Calculated properties

V₄Mo₅ (110) surface (space group I4/mmm), film thickness 19.4 Å by GGA-PBEsol => vacuum work function 4.69 eV
Ta₃TiC₄, (112̄0) thin film, around 8 Å thick, {110} surface in the parent cubic setting by GGA-PBEsol => vacuum work function 4.00 eV
Rh₅Al, (101) thin film, film thickness ~11 Å, {331}-oriented with respect to the parent cubic axes, Cu in place of the outermost Rh by HSE => vacuum work function 4.47 eV
RuIr₂Si₂ (101̄1) surface (space group P3̄m1), film thickness 11.4 Å by HSE => vacuum work function 4.98 eV